Computed values

Calculations on BaCoF4 (Cmc21) with r²SCAN yield a largest spin moment on one atom of 2.740 μB. As measured, it has an ordered moment of 3.4 μB (for Co, 4.7 K).

Calculations on La2FeCoO6 (C2/c) with LAK (remark: doubtful: it includes the strain energy of another functional's geometry) yield an energy relative to the P-1 order of 29.51 meV/atom.

With GGA-PBE, we obtain for hexagonal Pd₃Ni₃GeSi₂ (P6̄) (biaxial ε∥ = +0.5%, (0001) plane) a lattice constant a of 6.253 Å, a lattice constant c of 3.500 Å, a density of 8.747 g/cm³, a mean distance to the nearest neighbour of 2.403 Å, a shortest distance from Si to its first shell of neighbours of 2.348 Å and a longest distance from Si to its first shell of neighbours of 2.524 Å.

With PBE+D3(BJ), we obtain for zinc-blende MgSe a volume of 25.8 Å³/atom.

Calculations on a freestanding sheet of SnGeS₂TeSe (in-plane uniaxial ε = +3%, ⊥ shortest lattice translation, other dimensions kept constant) with GGA-PBE yield a mean distance to the nearest neighbour of 2.588 Å, a height between the outermost atoms of 3.899 Å, a shortest distance from Te to its first shell of neighbours of 2.849 Å and a longest distance from Te to its first shell of neighbours of 2.973 Å.

Calculations on hexagonal Ni₃Cu₃Sn₂ (P6̄m2) (+3% [112̄0]/[11̄00] shear strain) with LDA yield a density of states within about 0.2 eV of the Fermi level of 0.513 states/eV per atom, an energy relative to the unstrained cell of 1.863 meV/atom and a shear stress of 1.548 GPa.

With MACE-MPA-0 (machine-learned potential), we obtain for beta-Sn₃N₄ (P6₃/m) (ε_[112̄0] = -1.5%, uniaxial) a volume of 17.0 Å³/atom.

With optB88-vdW, we obtain for GeSi2N4 (Pm) (+3% uniaxial strain along [100]) a calculated smallest direct gap of 3.834 eV.

Calculations on orthorhombic Ta₂O₅ (Pbam) with GGA-PBE yield a mean electron mass of 0.73 m_e.

Calculations on vacancy-ordered double perovskite Cs₂SnCl₆ (Fm3̄m) (in the Tl₂SnCl₆ lattice) with GGA-PBE (remark: doubtful) yield a hole mass (harmonic mean over directions) of 1.614 m_e.

Calculations on half-Heusler TaFeSb with HSE (remark: doubtful: the differences between the cells may be largely numerical noise or rounding) yield a calculated smallest direct gap of 2.445 eV.

With GGA-PBEsol, we obtain for monoclinic WMo₂N₃ (C2/m) (C2/m ordering, 33% unlike pairs) a volume of 9.9 Å³/atom.

Calculations on tetragonal Y₂O₃ (P4₂/mcm) (in the Bi₂O₃ lattice) with GGA-PBEsol yield a calculated band gap of 0.52 eV. Experimentally, unstrained Y2O3 (cubic, Ia-3) has a band gap of 5.6 eV.

Calculations on hexagonal WMo₃Se₈ (P6̄m2) (ε_[11̄00] = +0.5%, uniaxial) with rev-vdW-DF2 yield an energy relative to the unstrained cell of 0.274 meV/atom and a uniaxial stress, positive in tension of 0.804 GPa.

Calculations on In4PAs3 (Pmm2) with LDA yield a volume of 26.5 Å³/atom.

Calculations on trigonal WMo₂S₄Se₂ (P3m1) (ε_[11̄00] = +2.25%, uniaxial) with GGA-PBE yield a hole mass (harmonic mean over directions) of 0.854 m_e.